Calculated properties

crystal; system; theory; remark; result
two-layer PtSe2 with antiparallel alignment and atomic planes ordered AbC AcB from bottom to top; ε_biaxial = -2%, registry given bottom first, anions in caps; rev-vdW-DF2; not checked against measurements; "electrostatic potential jump from the vacuum below to the vacuum above 81.0 mV; in-plane rigid-layer mode frequency 17.5 cm⁻¹; rigid-layer LBM frequency 25.7 cm⁻¹; average electrostatic potential at the top-layer atoms relative to the bottom-layer atoms 68.8 mV"
bilayer GaSe (parallel, AbbA BccB stacking); atomic planes listed from the bottom, A/B/C for anions and a/b/c for cations; HSE06-D3(BJ) on r²SCAN+rVV10 geometries; not checked against measurements; electrostatic potential jump from the vacuum below to the vacuum above -15.7 mV
R-type BN homobilayer with Ab Bc stacking; 0.5 GPa out-of-plane compression, bottom-to-top site notation, anions capitalized; HSE06-D3(BJ) on r²SCAN+rVV10 geometries; not checked against measurements; electrostatic potential jump from the vacuum below to the vacuum above 123.3 mV
an antiparallel bilayer of PtSe2 on HfS2 in AbC BaC stacking; sites lettered from the bottom, anions in capitals, strained to a common lattice; rev-vdW-DF2; not checked against measurements; "electrostatic potential jump from the vacuum below to the vacuum above -123.5 mV; in-plane rigid-layer mode frequency 11.4 cm⁻¹; rigid-layer LBM frequency 26.1 cm⁻¹"
bilayer of GaSe-type In2SSe (Se-In-In-S from the bottom) on InSe in AbbA CbbC stacking; stacking written from the bottom layer up, anion sites capitalized, lattice mismatch fully accommodated by strain; optB86b-vdW; not checked against measurements; "electrostatic potential jump from the vacuum below to the vacuum above -231.4 mV; in-plane rigid-layer mode frequency 14.0 cm⁻¹; rigid-layer LBM frequency 22.8 cm⁻¹"
a parallel bilayer of SnS2 on H-MoTe2 in AbA CaB stacking; sites lettered from the bottom, anions in capitals, strained to a common lattice; HSE06-D3(BJ) on r²SCAN+rVV10 geometries; not checked against measurements; electrostatic potential jump from the vacuum below to the vacuum above 40.0 mV
a 5-layer stack of MoS2 in AbA CaC AcA CaC AcA stacking; sites lettered from the bottom, anions in capitals; HSE06-D3(BJ) on r²SCAN+rVV10 geometries; not checked against measurements; "electrostatic potential jump from the vacuum below to the vacuum above 51.2 mV; 2D sheet polarization normal to the plane (positive toward the top) 0.453 pC/m"
stack of two α-In2Se3-type Ga2S3 quintuple layers in the AcBbA BcCaB configuration with their tetrahedrally coordinated sides toward the van der Waals gap; atomic planes listed from the bottom, A/B/C for anions and a/b/c for cations; optB86b-vdW; not checked against measurements; "electrostatic potential jump from the vacuum below to the vacuum above -11.5 mV; in-plane rigid-layer mode frequency 15.7 cm⁻¹; rigid-layer LBM frequency 29.1 cm⁻¹; average electrostatic potential at the top-layer atoms relative to the bottom-layer atoms -12.2 mV"